DFT results

Task: estimate the optB88-vdW//rev-vdW-DF2 result for the reaction Ir(CH3C(O)CHC(CH2)O)(CO)2* → Ir(CO)2* + CH3C(O)CHC(CH2)O* on Ir(100) (remark: the same calculation in rev-vdW-DF2 missed its lab check; no saddle was found on the path).
Answer: forward barrier on the proposed reaction coordinate, measured from the adsorbed reactant 0.48 eV

Task: estimate the RPBE//rev-vdW-DF2 result for Si2H6(ads) → 2 SiH3(ads) on Mo(110) with 7.1 preadsorbed F atoms per nm² (1.12 nm² surface supercell) (remark: the layer rearranges into a higher form than its reference, and a lower one may exist; an adsorbate has partly split; an adsorbed state may be short-lived; it may split as it lands; no saddle, and the path may rise further; the top lies below the separated reactants or products).
Answer: forward barrier on the proposed reaction coordinate, measured from the adsorbed reactant 0.34 eV

Task: estimate the optB88-vdW//rev-vdW-DF2 result for the reaction MoF2* → MoF* + F* on Si-terminated Mo5Si3(110) (remark: the same calculation in rev-vdW-DF2 missed its lab check; no saddle, as the path falls straight to the products).
Answer: forward barrier on the proposed reaction coordinate, measured from the adsorbed reactant 0.05 eV

Q: What does rev-vdW-DF2 give for the reaction Zr(N(CH3)2)3(Cp)* → Zr(CH3NCH2)(N(CH3)2)2(Cp)* + H* on Si-terminated ZrSi2(021) (axes c < a < b) (remark: this method missed its lab check; no saddle was found on the path)?
A: The forward barrier on the proposed reaction coordinate, measured from the adsorbed reactant is 0.85 eV and the apparent activation energy along the proposed path, relative to the reactant in the gas phase is -0.52 eV.

Q: What does r²SCAN+rVV10//rev-vdW-DF2 give for the reaction Co(CH3CH(CH3)NC(CH2)NCH(CH3)CH3)(iPr-amd)* → Co(iPr-amd)* + CH3CH(CH3)NC(CH2)NCH(CH3)CH3* on Co/Si-terminated CoSi2(110) (iPr-amd: N,N'-diisopropylacetamidinate) (remark: the same calculation in rev-vdW-DF2 missed its lab check; no saddle was found on the path; the top lies below the separated reactants or products)?
A: The forward barrier on the proposed reaction coordinate, measured from the adsorbed reactant is -0.18 eV.

Task: estimate the r²SCAN+rVV10//rev-vdW-DF2 result for the decomposition of chemisorbed or physisorbed SiHCl to surface-bound SiH and Cl on Si/Ti-terminated Ti5Si3(0001) (remark: the same calculation in rev-vdW-DF2 missed its lab check; run without spin, with rev-vdW-DF2's change with spin added; the program warned about an electronic state; no saddle, and the path may rise further).
Answer: forward barrier on the proposed reaction coordinate, measured from the adsorbed reactant 0.19 eV

Task: estimate the optB88-vdW//rev-vdW-DF2 result for the reaction AlCl3* → AlCl2* + Cl* on Al-terminated γ-TiAl(110) precovered with 8.8 CH3 per nm² (1.37 nm² surface supercell) (remark: the same calculation in rev-vdW-DF2 missed its lab check on clean surfaces' barriers; the surface itself rearranges; the layer rearranges into a lower form than its reference; the layer has a lower arrangement that the search missed; counts from the reactant's rearranged layer; the search may have missed a lower arrangement of the layer; may include a further rebuilding of the surface; the layer is metastable; no saddle, and the path may rise further).
Answer: forward barrier on the proposed reaction coordinate, measured from the adsorbed reactant 0.14 eV

Task: estimate the RPBE//rev-vdW-DF2 result for SiH3N(CH3)2(ads) → SiH2N(CH3)2(ads) + H(ads) on Si-terminated NbSi2(10-12), N(CH3)2-precovered at 3.9 nm⁻² (1.53 nm² surface supercell) (remark: an adsorbed state may be short-lived; the layer rearranges into a higher form than its reference, and a lower one may exist; getting through the layer probably has a higher barrier; no saddle, as the path falls straight to the products; the reactant is unbound in this method, so this means little).
Answer: forward barrier on the proposed reaction coordinate, measured from the adsorbed reactant 1.01 eV